Q: What does r2SCAN+rVV10 give for tetragonal (P42/nmc) ZrO2 with Ge on 12.5% of the cation sites, with the dopants filling adjacent cation planes in turn, normal to the polar phase's a axis (stress-free, Zr28Ge4O64 cell) (remark: the tetragonal cell is distorted, and is tetragonal only on average)?
A: The effective coordination number of Ge is 4.7, the mean bond length of Ge is 1.849 Å, the effective coordination number of Zr is 6.6, the mean bond length of Zr is 2.145 Å, the effective coordination number of O is 3.0 and the mean bond length of O is 2.085 Å.

Q: What does r2SCAN+rVV10 give for polar orthorhombic (Pca21) ZrO2 with Ge on 6.25% of the cation sites ((111) film at 0% biaxial strain, one quasi-random Zr30Ge2O64 cell)?
A: The effective coordination number of Ge is 5.5, the mean bond length of Ge is 1.913 Å, the effective coordination number of Zr is 6.5, the mean bond length of Zr is 2.134 Å, the effective coordination number of O is 3.2 and the mean bond length of O is 2.114 Å.

Task: estimate the r2SCAN+rVV10 result for Hf0.5Zr0.5O2:Ge (6.25 cat%) in the monoclinic P21/c phase (film constrained in plane to the (001) net of the polar phase, biaxially strained by 0%, own lowest-energy orientation, alloy modeled by one Hf15Zr15Ge2O64 SQS).
Answer: effective coordination number of Ge 5.6, mean bond length of Ge 1.931 Å, effective coordination number of Hf 6.7, mean bond length of Hf 2.128 Å, effective coordination number of Zr 6.6 and mean bond length of Zr 2.136 Å